DFT results

According to HSE, neutral antisite S on the Pb sublattice (SPb) (site 1 of 3) in Pb3Cd3S5Se in P1 (24-atom cell, from the pure elements) (remark: doubtful: it includes the strain energy of another functional's geometry) has a formation energy of 2.12 eV. At the r²SCAN level, a neutral Li interstitial defect (Li(i)) in Rb2RhF6 in P-3m1 (27-atom cell, from the pure elements) shows a formation energy of -4.05 eV. At the GGA-PBEsol level, a neutral Hf vacancy (VHf) in ordered Hf0.5Zr1.5N in P-3m1 (36-atom cell, from the pure elements) shows a formation energy of 3.71 eV. At the HSE level, a neutral Ir-on-Fe antisite in WFeIr6 in P4/mmm (32-atom cell, from the pure elements) (remark: doubtful: it includes the strain energy of another functional's geometry) shows a formation energy of 1.40 eV.